| formula | case | method | remark | Cl–Si distance in the transition state, breaking bond [angstrom] | transition-state imaginary-mode wavenumber with immobile slab atoms, sign dropped [cm^-1] | Bader charge on the adsorbate in the transition state (net) [e] | zero-point energy correction to the forward activation energy [eV] |
|---|---|---|---|---|---|---|---|
| Si2Cl6* → SiCl2SiCl3* + Cl* on Co/Si-terminated CoSi2(110) | - | rev-vdW-DF2 | DFT didn't follow the whole path | 2.17 | 31 | -0.30 | -0.02 |
| elementary step SiHCl3(ads) → SiHCl2(ads) + Cl(ads) on CsCl-structured RuSi(110) terminated by both Ru and Si, at Ru precoverage of 16.5 nm⁻² | 0.97 nm² cell | rev-vdW-DF2 | the program warned about an electronic state; the saddle is mainly another motion than the bond's breaking; further bonds break past the saddle | 2.09 | 109 | -0.03 | -0.01 |
| reaction SiH2Cl2* → SiH2Cl* + Cl* on Si-terminated IrSi(011) (axes b < a < c) precovered with 8.9 Cl per nm² | 1.57 nm² cell | rev-vdW-DF2 | the layer rearranges into a higher form than its reference, and a lower one may exist | 2.26 | 36 | -0.01 | -0.03 |